Computed values

| Formula | Case | Theory | Remark | Ns↑ − Ns↓ in the atom's PAW sphere [electrons] |
|---|---|---|---|---|
| amorphous InGaZnO4 quenched at 270 K/ps | H atom (neighbours Zn at 1.66 Å (which has 3 O), Zn at 1.69 Å (3 O); nearest O at 2.78 and 2.81 Å) at an O vacancy holding one H (charge 0; as H on metal; the missing O was bonded to 1 In and 3 Zn; nearest metals Zn at 1.9 Å, Zn at 2.1 Å, Zn at 2.3 Å, In at 2.5 Å and Ga at 3.7 Å) | LAK on r2SCAN geometries | a learned potential made the glass; the structure isn't a minimum in HSE06; this form is never the stable one in HSE06 | 0.007 |